First-principles data

Within r2SCAN+U, CrWF6 [R-3] is found to have an effective hole mass parallel to the ab plane of 8.9 m_0 and a hole effective mass along the c axis of 5.6 m_0.
orthorhombic Ga₄O₈RaSr [Imm2] was studied in r2SCAN, where its minimum gallium–oxygen bond distance d_min equals 1.84 Å, its minimum strontium–oxygen bond distance d_min equals 2.53 Å and its minimum radium–oxygen bond distance d_min equals 2.86 Å.